First-principles data

KYbBr3 (potassium ytterbium bromide) (Pm-3m, no. 221), +1.5% biaxial strain in the (111) plane, other dimensions held / HSE / average distance from each atom to its closest neighbor 3.081 Å / minimum first-shell coordination distance d_min of Yb 2.849 Å / longest Yb–neighbour distance in the first coordination sphere 2.849 Å
Zr3TiC2Ga2 (P3m1, no. 156), on the lattice of Zr3TiC2Sn2 / r²SCAN / average distance from each atom to its closest neighbor 2.461 Å / avg. NN distance at the Ga site (12 neighbors) 3.190 Å
Ba2Ni2Pd2Sb3 (barium nickel palladium antimonide) (I-4m2, no. 119), on the lattice of Ba2Pt2Pd2Sb3 / r²SCAN / average distance from each atom to its closest neighbor 2.848 Å / avg. NN distance at the Ni site (3 neighbors) 2.623 Å
Pb8Si7C (R3m, no. 160), on the lattice of Sn8Si7C / r²SCAN / average distance from each atom to its closest neighbor 2.468 Å / Pb-site bond distance averaged over the first neighbor shell 2.626 Å
GeSi5 (P3m1), +2.4% uniaxial strain along [11-20], other dimensions held / r²SCAN / average distance from each atom to its closest neighbor 2.375 Å / minimum first-shell coordination distance d_min of Si 2.369 Å / longest Si–neighbour distance in the first coordination sphere 2.424 Å
Y3NbO7 (yttrium niobium oxide) (Pnma, no. 62), on the lattice of La3NbO7 / HSE / average distance from each atom to its closest neighbor 2.118 Å / Y-site bond distance averaged over the first neighbor shell 2.468 Å
intermetallic ReRu3Co2 (Amm2, no. 38), on the lattice of MnRu3Co2 / r²SCAN / average distance from each atom to its closest neighbor 2.530 Å / avg. NN distance at the Re site (12 neighbors) 2.565 Å
intermetallic FeCo7 (Fm-3m, no. 225), +2% biaxial strain in the (001) plane, other dimensions held / GGA-PBEsol / average distance from each atom to its closest neighbor 2.482 Å / minimum first-shell coordination distance d_min of Fe 2.482 Å / longest Fe–neighbour distance in the first coordination sphere 2.506 Å
intermetallic Ru5Rh (C2/m, no. 12), +2.4% biaxial strain in the (001) plane, other dimensions held / r²SCAN / average distance from each atom to its closest neighbor 2.658 Å / minimum first-shell coordination distance d_min of Rh 2.683 Å / longest Rh–neighbour distance in the first coordination sphere 2.766 Å
Rb2CuCrCl6 (rubidium copper chromium chloride) (P-3m1, no. 164), spins 120° spiral / GGA-PBEsol / average distance from each atom to its closest neighbor 2.580 Å
Mo2Co3Si4 (molybdenum cobalt silicide) (Imm2, no. 44), +3.6% biaxial strain in the (001) plane, other dimensions held / r²SCAN / average distance from each atom to its closest neighbor 2.406 Å / minimum first-shell coordination distance d_min of Mo 2.408 Å / longest Mo–neighbour distance in the first coordination sphere 2.441 Å
intermetallic TiCo7 (Fm-3m, no. 225), -2.25% biaxial strain in the (001) plane, other dimensions held / GGA-PBEsol / average distance from each atom to its closest neighbor 2.419 Å / minimum first-shell coordination distance d_min of Ti 2.419 Å / longest Ti–neighbour distance in the first coordination sphere 2.447 Å
intermetallic CoPd3 (P4/nmm, no. 129), on the lattice of CoNi3 / GGA-PBEsol / average distance from each atom to its closest neighbor 2.369 Å / avg. NN distance at the Pd site (12 neighbors) 2.487 Å
intermetallic TaRuCo2 (P4/mmm, no. 123), +2.4% uniaxial strain along [100], other dimensions held / r²SCAN / average distance from each atom to its closest neighbor 2.619 Å / minimum first-shell coordination distance d_min of Co 2.619 Å / longest Co–neighbour distance in the first coordination sphere 2.653 Å
HfAuGeSi (P4/nmm), on the lattice of HfCuGeSi / r²SCAN / average distance from each atom to its closest neighbor 2.647 Å / avg. NN distance at the Au site (12 neighbors) 2.777 Å
CuF3 (copper fluoride) (C2/m, no. 12), +1.5% shear strain between [010] and [001] / r2SCAN+D3(BJ) / average distance from each atom to its closest neighbor 1.901 Å / minimum first-shell coordination distance d_min of F 1.900 Å / longest F–neighbour distance in the first coordination sphere 1.902 Å